Calculated properties

## stronalsite (Na2SrAl4Si4O16), neutral oxygen monovacancy, O-rich limit
DFT (r2SCAN) results
ΔEf: 6.0 eV

## Ba2CaUO6 (P21/c, No. 14), neutral oxygen monovacancy, O-rich limit
DFT (r2SCAN) results
ΔEf: 5.1 eV

## YPdZn (Pnma, No. 62), neutral zinc monovacancy, Zn-rich limit
DFT (r2SCAN) results
ΔEf: 1.6 eV

## Ho5CuS4 (C2/m), neutral Cu vacancy, Cu-rich
DFT (r2SCAN) results
ΔEf: 0.7 eV

## half-Heusler LiMgBi (F-43m, No. 216), neutral magnesium monovacancy, Mg-rich limit
DFT (r2SCAN) results
ΔEf: 2.3 eV

## defect chalcopyrite ZnGa2S4, neutral sulfur monovacancy, S-rich limit
DFT (r2SCAN) results
ΔEf: 2.9 eV

## ordered Mg0.5Cd0.25Zn0.25Se (I-42m, No. 121), neutral selenium monovacancy, Se-rich limit
hybrid DFT (HSE06) results
ΔEf: 3.7 eV

## Bi2SbTe (R-3m, No. 166), neutral bismuth monovacancy, Bi-rich limit
r2SCAN+rVV10 results
ΔEf: -0.1 eV

## MnAlSiO5 (Pnnm), neutral O vacancy, O-rich
r2SCAN+U results
ΔEf: 3.8 eV

## IrS4 (P21/c, No. 14), neutral iridium monovacancy, Ir-rich limit
DFT (r2SCAN) results
ΔEf: 2.8 eV

## TlPt2S3 (P-3m1, No. 164), neutral sulfur monovacancy, S-rich limit
hybrid DFT (HSE06) results
ΔEf: 2.6 eV

## Ca(VO)2(PO4)2 (Fdd2), neutral V vacancy, V-rich
r2SCAN+U results
ΔEf: 9.3 eV

## Ca3SiO5 (P63mc, No. 186), neutral oxygen monovacancy, O-rich limit
DFT (r2SCAN) results
ΔEf: 6.2 eV

## TiNbC2 (R-3m, No. 166), neutral carbon monovacancy, C-rich limit
DFT (r2SCAN) results
ΔEf: 0.4 eV

## CdZn2S3 (Cmc21, No. 36), neutral zinc monovacancy, Zn-rich limit
DFT (r2SCAN) results
ΔEf: 4.7 eV

## YSbSe3 (P21/m, No. 11), neutral antimony monovacancy, Sb-rich limit
r2SCAN+rVV10 results
ΔEf: 2.6 eV

## Tb2Pt2Pb (P4/mbm, No. 127), neutral terbium monovacancy, Tb-rich limit
DFT (r2SCAN) results
ΔEf: 4.1 eV

## BiSb3Te6 (R3m, No. 160), neutral tellurium monovacancy, Te-rich limit
r2SCAN+rVV10 results
ΔEf: 1.6 eV

## Ca2Au3As (Fmmm, No. 69), neutral calcium monovacancy, Ca-rich limit
DFT (r2SCAN) results
ΔEf: 3.0 eV

## Hf3C2N (P-3m1, No. 164), neutral nitrogen monovacancy, N-rich limit
DFT (r2SCAN) results
ΔEf: 3.6 eV

## Y4InN3 (P63/mmc, No. 194), neutral nitrogen monovacancy, N-rich limit
DFT (r2SCAN) results
ΔEf: 4.5 eV

## ZrTi2N4 (Pnma), neutral N vacancy, N-rich
DFT (r2SCAN) results
ΔEf: 0.5 eV

## CsAlO2 (Fd-3m, No. 227), neutral aluminum monovacancy, Al-rich limit
r2SCAN+rVV10 results
ΔEf: 13.7 eV

## Sm3Au3Sb4 (I-43d, No. 220), neutral gold monovacancy, Au-rich limit
r2SCAN+rVV10 results
ΔEf: 1.1 eV

## RaNb8O14 (Pbam, No. 55), neutral oxygen monovacancy, O-rich limit
DFT (r2SCAN) results
ΔEf: 4.9 eV

## RhAsSe (P213, No. 198), neutral selenium monovacancy, Se-rich limit
r2SCAN+rVV10 results
ΔEf: 3.8 eV

## NbSiO4 (I41/a, No. 88), neutral silicon monovacancy, Si-rich limit
DFT (r2SCAN) results
ΔEf: 3.4 eV

## BaZnGeSe4 (Ama2, No. 40), neutral selenium monovacancy, Se-rich limit
r2SCAN+rVV10 results
ΔEf: 1.8 eV

## La2IrCu3 (R-3m, No. 166), neutral lanthanum monovacancy, La-rich limit
DFT (r2SCAN) results
ΔEf: -0.1 eV

## NaTlO2 (R-3m, No. 166), neutral oxygen monovacancy, O-rich limit
r2SCAN+rVV10 results
ΔEf: 2.7 eV

## AgCuCdSiTe4 (I-4, No. 82), neutral copper monovacancy, Cu-rich limit
DFT (r2SCAN) results
ΔEf: 0.2 eV

## MnSnSb2O8 (Cmmm), neutral O vacancy, O-rich
DFT (r2SCAN) results
ΔEf: 3.2 eV